OH-terminated α-cristobalite SiO2(101) with 4.9 single Si-OH groups per nm², band of the bend of OH bonded to Hf and Si (one mode per cell) at the reacting site before the step O-HfCl3* + H2O2 → O-HfCl2(OOH)* + HCl (earlier: HfCl4 binds at O-H and loses Cl as HCl), 1.6 nm² cell; DFT-PBEsol (remark: not checked against measurements); surface-normal component of the infrared intensity per cell 110 km/mol